DFT results

| Compound | Symmetry | System | Theory | Remark | Substitutional energy [eV] |
|---|---|---|---|---|---|
| Ag2Nb4O11 | R3c | N substituting for O (site 5 of 5), 1 in 22 | r2SCAN+rVV10 | doubtful: it includes the strain energy of another functional's geometry | 4.9 |
| ordered Sb<sub>2</sub>S<sub>1.5</sub>Te<sub>1.5</sub> | - | substitutional lead on the antimony site (site 2 of 2) in a sheet, 1 in every 8 substituted | PBE+D3 | doubtful: it includes the strain energy of another functional's geometry | -0.2 |
| TiTaO<sub>4</sub> | Cmmm | substitutional antimony on the tantalum site, doped at 1 in 4, biaxially strained by -1% in the (100) plane (tetragonal {110}) | WC | doubtful: it includes the strain energy of another functional's geometry | 5.0 |
| HfSnSi2O8 | I-4m2 | Al substituting for Si (site 2 of 2), 1 in 6 | PET-OMat-S (machine-learned potential) | - | 1.8 |
| TiVSiGe | Pmm2 | substitutional tantalum on the titanium site (next to 4 Ge, 2 Si and 6 Ti), 1 in every 8 substituted | r²SCAN | - | 0.6 |
| MoSiC<sub>2</sub> | P-4m2 | substitutional antimony on the molybdenum site, 1 in every 8 substituted | WC | doubtful: it includes the strain energy of another functional's geometry | 1.1 |
| ordered LiBr<sub>0.5</sub>Cl<sub>0.5</sub> | Imma | substitutional iodine on the bromine site (site 1 of 2), 1 in every 8 substituted | r2SCAN+D3(BJ) | doubtful: it includes the strain energy of another functional's geometry | 1.0 |
| SnSi<sub>2</sub>C<sub>3</sub> | Imm2 | substitutional nitrogen on the carbon site (4-fold site), 1 in every 15 substituted | SevenNet-l3i5+D3(BJ) (machine-learned potential) | - | -1.9 |
| alpha-CuInSe<sub>2</sub> | - | substitutional cadmium on the indium site, 1 in every 8 substituted | PBE | doubtful: it includes the strain energy of another functional's geometry | 0.2 |
| FeNiB2 | Amm2 | Ga substituting for Fe, 1 in 6 | PET-OMat-S (machine-learned potential) | - | 2.5 |
| 1T-TiSe<sub>2</sub> | - | substitutional aluminum on the titanium site, 1 in every 9 substituted | r2SCAN+rVV10 | - | 2.0 |
| AgAlSSe | R3m | substitutional antimony on the selenium site, at a (0001) biaxial strain of +3% (ordered structure's axes), site fraction 1/7 | LDA | - | 1.0 |
| BiSbSTe<sub>2</sub> | R3m | substitutional bromine on the sulfur site, 1 in every 7 substituted | TPSS | doubtful: it includes the strain energy of another functional's geometry | 0.4 |
| CaMg<sub>7</sub>Si<sub>4</sub> | P-43m | substitutional aluminum on the magnesium site (site 1 of 3), 1 in every 14 substituted | PBE | doubtful | 0.6 |
| ordered Ta<sub>0.2</sub>Nb<sub>0.8</sub>N | P-6m2 | substitutional tungsten on the tantalum site, 1 in every 4 substituted | r2SCAN+SOC | doubtful: it includes the strain energy of another functional's geometry | 1.7 |
| ordered Si<sub>0.125</sub>Ge<sub>0.875</sub> | Amm2 | substitutional carbon on the germanium site (site 4 of 5), 1 in every 28 substituted | PBEsol | - | 2.1 |
| Cu<sub>2</sub>InGaSe<sub>4</sub> | I-4 | substitutional silicon on the gallium site, 1 in every 4 substituted | PBE+D3(BJ) | doubtful: it includes the strain energy of another functional's geometry | 1.7 |
| ZrSiS | P4/nmm | substitutional chlorine on the sulfur site, 1 in every 8 substituted | PBEsol | - | 0.9 |
| LiC | Immm | substitutional aluminum on the carbon site, 1-in-16 doping, with -1.5% equibiaxial strain parallel to (100) | revTPSS | doubtful: it includes the strain energy of another functional's geometry | 3.8 |
| NbMoS<sub>4</sub> | Cm | substitutional phosphorus on the sulfur site (site 3 of 4), 1 in every 24 substituted | r2SCAN+D3(BJ) | - | 2.0 |
| GaAlO3 | R3c | Si substituting for Ga, 1 in 8 | PBE | doubtful: it includes the strain energy of another functional's geometry | 0.6 |
| LiVO2 | P4/mmm | Pd substituting for Li, 1 in 8 | rev-vdW-DF2 | doubtful: it includes the strain energy of another functional's geometry | 6.6 |
| Ta<sub>2</sub>Hf<sub>2</sub>CN<sub>3</sub> | P-6m2 | substitutional tungsten on the hafnium site, 1 in every 8 substituted | PET-MAD-S 1.6 (machine-learned potential) | - | 3.4 |
| ordered Si<sub>0.5</sub>Ge<sub>0.125</sub>Sn<sub>0.375</sub> | Cm | substitutional bismuth on the germanium site, 1 in every 4 substituted | LDA | doubtful: it includes the strain energy of another functional's geometry | 1.0 |
| Si<sub>7</sub>C | R3 | substitutional arsenic on the carbon site, 1 in every 4 substituted | PET-OMat-S (machine-learned potential) | - | -1.0 |
| InGaO<sub>3</sub> | P6<sub>3</sub>/mmc | substitutional germanium on the gallium site, 1 in every 6 substituted | PET-OMat-S (machine-learned potential) | - | 1.4 |
| Hf<sub>2</sub>Sn<sub>2</sub>S<sub>7</sub>Te | Cm | substitutional zirconium on the hafnium site, 1 in every 4 substituted | r²SCAN | - | 0.0 |
| Ga<sub>3</sub>Al<sub>2</sub>P<sub>3</sub>As<sub>2</sub> | Cm | substitutional silicon on the gallium site (next to 4 As), 1 in every 9 substituted | PET-MAD-S 1.6 (machine-learned potential) | - | 0.7 |
| In3Al5Sb8 | Pm | As substituting for Sb (site 4 of 8), 1 in 16 | PBEsol | doubtful | -0.2 |
| MgZn<sub>2</sub>O<sub>3</sub> | P3m1 | substitutional lanthanum on the magnesium site (site 1 of 2), 1 in every 6 substituted | WC | doubtful: it includes the strain energy of another functional's geometry | 0.3 |
| Zr<sub>5</sub>Al<sub>2</sub>C<sub>3</sub> | C2/m | substitutional tungsten on the zirconium site (site 3 of 3), 1 in every 15 substituted | RPBE | doubtful: it includes the strain energy of another functional's geometry | 1.0 |
| Ti2CN | P4/mmm | B substituting for C, 1 in 8 | PBEsol | - | 0.9 |